r2SCAN gives Sc5NiSi4 (No. 63) a calculated band gap Eg of 0.00 eV.

r2SCAN gives ThMn2CoGe (I4mm) a mean atomic volume of 18.0 Å³ per atom.

HSEsol predicts that WI2Cl4 (No. 2) has a net magnetic moment μ of 0.00 μB per atom.

r2SCAN gives Ba6Cr5SiO16 (No. 146) a mean atomic volume of 14.4 Å³ per atom.

r²SCAN+rVV10 predicts that Zr2N2Se (No. 194) has a net magnetic moment μ of 0.00 μB per atom.

r2SCAN gives Ni2In5Sn (No. 38) a calculated band gap Eg of 0.00 eV.

r²SCAN+D4 gives IrTeI (No. 216) a net magnetic moment μ of 0.00 μB per atom.

r²SCAN+U predicts that CuCoF3 (No. 167) has a mean atomic volume of 11.5 Å³ per atom.